cobalt disilicide (CoSi₂) (space group Fm3̄m), unsupported (111) film with a thickness of 0.61 nm, made, 6 atomic layers, both faces Si-terminated and cut 0.77 Å above the next Co layer, with 8.2 F atoms/nm² adsorbed in an ordered layer on the top face, 300 K, current along [1-21] by RPBE on rescaled r2SCAN geometries (remark: not checked against measurements) -> ballistic electrical conductance per unit width with a rigid +0.1 eV shift of the Fermi level 3.84 G₀/nm, ballistic electrical conductance per unit width with a rigid +0.2 eV shift of the Fermi level 4.32 G₀/nm